Computed values

Rh2Co3 (No. 139) by r²SCAN => net magnetization 1.6 μ_B/atom
NiTeI2 (No. 11) by r2SCAN+U+rVV10 => net magnetization 0.0 μ_B/atom
V2YBa2F11 (No. 145) by r2SCAN+U => net magnetization 0.0 μ_B/atom
Ga2Cr2V3 (No. 12) by r²SCAN => net magnetization 0.0 μ_B/atom
TaSr3O6 (No. 12) by r²SCAN => net magnetization 0.1 μ_B/atom
BeCeRbSe4 (No. 11) by r2SCAN+rVV10 => net magnetization 0.0 μ_B/atom
LaHfAu2Ga2 (P-6m2) by r²SCAN => net magnetization 0.1 μ_B/atom
PaLi4S4 (No. 12) by r²SCAN => net magnetization 0.0 μ_B/atom
CrTlGeCl6 (No. 149) by r2SCAN+U+rVV10 => net magnetization 0.0 μ_B/atom
IrV2Ti (No. 216) by r²SCAN => net magnetization 0.2 μ_B/atom
CuAsO4 (No. 109) by r²SCAN => net magnetization 0.0 μ_B/atom
U2PS (No. 166) by r²SCAN => net magnetization 1.3 μ_B/atom
AmI4 (No. 2) by r2SCAN+rVV10 => net magnetization 1.2 μ_B/atom
Pu3SeI7 (P3m1) by r2SCAN+rVV10 => net magnetization 1.4 μ_B/atom
V2Sr2OF10 (No. 64) by r2SCAN+U => net magnetization 0.1 μ_B/atom
SnCeLiCl6 (No. 163) by r2SCAN+U => net magnetization 0.1 μ_B/atom